We ran rev-vdW-DF2 on the band of the Si-O stretch of OH bonded to Si (mixed with the bend of OH bonded to Si; motion of the slab's own bonds; 5 modes per cell) at the reacting site before the step Zn-O-H* + HfCl4 → Zn-O-HfCl3* + HCl (earlier: ZnMe2 binds at O-H and loses Me as CH4, then H2O replaces the grafted group's Me with OH, releasing CH4) on SiO2(101) (α-cristobalite, 4.9 single silanols/nm²) (1.6 nm² surface cell) (remark: such values missed their lab check in r2SCAN+rVV10) and found that its intensity-weighted ⟨ν̃_harm⟩ is 902 cm⁻¹. We ran RPBE at r²SCAN's lattice on a defect pair of a H interstitial and substitutional Ca on the Al site in wurtzite AlN in P6_3mc, #186 (charge +1, C1 symmetry, local vibrational mode: the 2nd highest of 3, a bend or wag of H across its bond to N) and found that its vibrational frequency in the harmonic approximation is 1024 cm⁻¹. When the band of the symmetric Ru-C stretch of CH bonded to two C and Ru (mixed with the motion of the slab's own bonds; one mode per cell) at the reacting site after the step Si-H* + Ru(EtCp)(dmpd) → Si-Ru(EtCp)* + Hdmpd (dmpd = 2,4-dimethylpentadienyl) on H-terminated Si(100)-(2×1) (one H per dimer atom) (1.2 nm² surface cell) is calculated with rev-vdW-DF2 (remark: the product may have lower forms; less sure, as it couples to atoms that were held), the vibrational frequency in the harmonic approximation is 402 cm⁻¹.